amorphous InGaZnO4 generated with a cooling rate of 3 K/ps, Zn atom (bonded to 4 O; 2.46 Å from the defect) at interstitial H (charge -1; as a hydroxyl; nearest metals Ga at 2.4 Å, Zn at 2.5 Å, Zn at 2.9 Å, Zn at 2.9 Å and Ga at 3.1 Å) by LAK on r2SCAN geometries (remark: such values missed their lab check; a learned potential made the glass; metals trap two of the electrons, and in HSE06 such forms are almost never as stable as charge +1) => ⁶⁷Zn quadrupole coupling constant (C_Q) -13.5 MHz
non-crystalline In–Ga–Zn oxide with [In]:[Ga]:[Zn] = 3:1:2, Zn atom (bonded to 4 O; 3.24 Å from the defect) at interstitial H (charge -1; as H on metal; nearest metals Ga at 1.6 Å, Zn at 2.1 Å, In at 3.1 Å, Zn at 3.2 Å and In at 3.3 Å) by r²SCAN (remark: such values missed their lab check; a learned potential made the glass; usually not the lowest form at this charge; includes a lasting rearrangement of the glass) => ⁶⁷Zn quadrupole coupling constant (C_Q) 25.1 MHz, EFG tensor asymmetry 0.26
non-crystalline In–Ga–Zn oxide with [In]:[Ga]:[Zn] = 2:1:2, Zn atom (bonded to 4 O at 1.90 to 2.06 Å), defect-free, quenched sample 4 by HSE06 on r2SCAN geometries (remark: such values missed their lab check; a learned potential made the glass) => ⁶⁷Zn quadrupole coupling constant (C_Q) 20.5 MHz
amorphous gallium-zinc oxide (5:1 Ga:Zn), Zn atom (bonded to 4 O; 3.28 Å from the defect) at interstitial H (charge -1; as H on metal; nearest metals Ga at 1.5 Å, Ga at 2.0 Å, Ga at 3.2 Å, Zn at 3.3 Å and Ga at 3.6 Å) by r²SCAN (remark: such values missed their lab check; a learned potential made the glass; usually not the lowest form at this charge; includes a lasting rearrangement of the glass) => ⁶⁷Zn quadrupole coupling constant (C_Q) -13.7 MHz, EFG tensor asymmetry 0.44
amorphous In-Ga-Zn oxide (In:Ga:Zn = 1:3:2), Zn atom (bonded to 4 O; 3.77 Å from the defect) (the lower in coupling of 2 such) at an O vacancy holding two H (charge 0; as two H on metals; the missing O was bonded to 2 Ga and 1 Zn; nearest metals Ga at 1.7 Å, Zn at 2.0 Å, Ga at 2.0 Å, Ga at 3.1 Å and In at 3.4 Å) by HSE06 on r2SCAN geometries (remark: such values missed their lab check; a learned potential made the glass; the sign means little, as η is near 1) => ⁶⁷Zn quadrupole coupling constant (C_Q) 17.7 MHz
non-crystalline In–Ga–Zn oxide with [In]:[Ga]:[Zn] = 1:1:2, Zn atom (bonded to 4 O; 3.78 Å from the defect) at an O vacancy (charge 0; the missing O was bonded to 1 In, 1 Ga and 2 Zn; nearest metals Ga at 1.7 Å, Zn at 1.7 Å, In at 1.8 Å, Zn at 2.3 Å and In at 3.4 Å) by LAK on r2SCAN geometries (remark: such values missed their lab check; a learned potential made the glass) => ⁶⁷Zn quadrupole coupling constant (C_Q) 34.7 MHz
non-crystalline In–Ga–Zn oxide with [In]:[Ga]:[Zn] = 1:1:4, Zn atom (bonded to 4 O; 3.99 Å from the defect) at interstitial H (charge -1; as H on metal; nearest metals Zn at 1.6 Å, Zn at 1.8 Å, In at 2.9 Å, Zn at 3.0 Å and In at 3.3 Å) by HSE06 on r2SCAN geometries (remark: such values missed their lab check; a learned potential made the glass; usually not the lowest form at this charge) => ⁶⁷Zn quadrupole coupling constant (C_Q) 22.9 MHz
non-crystalline In–Ga–Zn oxide with [In]:[Ga]:[Zn] = 4:2:3, Zn atom (bonded to 4 O; 3.79 Å from the defect) at an O vacancy (charge 0; the missing O was bonded to 2 In, 1 Ga and 1 Zn; nearest metals In at 1.7 Å, Zn at 1.9 Å, In at 2.5 Å, Ga at 2.6 Å and Zn at 3.5 Å) by LAK on r2SCAN geometries (remark: such values missed their lab check; a learned potential made the glass; it may ionize in a larger cell) => ⁶⁷Zn quadrupole coupling constant (C_Q) 27.0 MHz